DFT results

We ran HSE06 on r²SCAN+rVV10 geometries on a rutile TiO2 supercell (8 formula units) containing 1 oxygen vacancy and 2 Er substituting for Ti (most stable configuration found, fully relaxed cell, orthorhombic Imm2) (remark: not checked against measurements; 4f levels left out) and found that its calculated band gap is 4.15 eV.

When a (100)-oriented TiO2/SiO2 superlattice in the rutile structure (bilayer period of 7 + 1 cation planes, zero-stress P2/m phase, directions indexed as in ideal rutile) is calculated with r²SCAN+rVV10 (remark: not checked against measurements), the lattice constant a is 4.558 Å, the unit cell parameter b is 4.521 Å, the lattice parameter c is 2.916 Å, the V per formula unit is 30.04 Å³ and the maximum deviation from 90° of the angles between lattice vectors is 0.4 °.

When the (Sn_Ga–F_i) defect complex in indium gallium zinc oxide (P2/m) (Ga and Zn ordered in rows, charge +1, spin 1/2, about Cs symmetry, nucleus: Ga with 4 O at 1.81 to 1.86 Å, 1.81 Å from the atom with the most spin) is calculated with DD-PBE0 on HSE06 geometries (remark: the isotropic part lacks core polarization), the gallium-69 contact hyperfine constant is -75.8 MHz and the b(⁶⁹Ga) (axial hf term, A∥ = a + 2b) is 1.30 MHz.

When a Zr atom (bonded to 6 O at 2.00 to 2.73 Å; 1.8 Å from the defect's centre; 1.3 Å into the orthorhombic Hf0.5Zr0.5O2 from the interface) at an O vacancy (charge 0; 0.4 Å into the orthorhombic Hf0.5Zr0.5O2 from the interface) in a stack of o-Hf0.5Zr0.5O2(100)/a-SiO2 heterostructure is calculated with PBEsol ΔSCF on HSE06 geometries (remark: atoms' shifts narrowly missed their lab check; one small model of the interface; the alloy is an ordered stand-in), the Zr 3d chemical shift relative to the same atom in the absence of the defect is -0.91 eV, the Zr 3d chemical shift due to initial-state effects, relative to the same atom in the defect-free system is -0.24 eV and the final-state contribution to the Zr 3d core-level shift relative to the same atom without the defect is -0.67 eV.

When CCN* on Ir(111) is calculated with rev-vdW-DF2 (remark: this method missed its lab check), the formation energy relative to CH4(g), NH3(g) and H2(g) is 3.62 eV.

We ran r²SCAN+rVV10 on the reaction Si-H + HF → Si-F + H2 of one molecule with one Si-H bond in silicon-rich hydrogenated amorphous silicon nitride (SiN:H) with 13% H (modelled as Si52N56H16) (at one 1.49 Å bond picked for a low transition state, with the attacked Si bonded to 1 H, 2 N and 1 Si, and the leaving H to 1 Si, with the molecule beside it, before it reacts) (remark: the glass is a bond-switching model) and found that its leaving-group distance d(Si–H_lg) at the attacked Si is 1.49 Å, its Si–F_mol distance at the attacked Si is 5.17 Å, its separation between the incoming molecule's F and the transferred H is 0.97 Å and its distance of the transferred hydrogen atom from the leaving hydrogen atom is 4.57 Å.

When the asymmetric 26.5° grain boundary (7 -12 4)/(-13 -6 2) (Σ19) in CsCl-type NiAl is calculated with r²SCAN + Landauer transport (remark: this method missed its lab check on pure metals' clean boundaries; a form of nearly equal energy has another resistance), the Sharvin-corrected specific resistance is 0.457 fΩ m², the mean electron reflectivity seen from the (7 -12 4) grain is 32.7 %, the mean electron reflectivity seen from the (-13 -6 2) grain is 31.3 % and the Landauer conductance per unit area is 0.7005 ×10¹⁵ S/m².

We ran optB88-vdW//rev-vdW-DF2 on the reaction Ni(CH2CHCH2)(Cp)* + O* → Ni(CH2CHCH)(Cp)* + OH* on Ni(111) (remark: the same calculation in rev-vdW-DF2 missed its lab check) and found that its E_a relative to separately adsorbed reactants is 1.09 eV.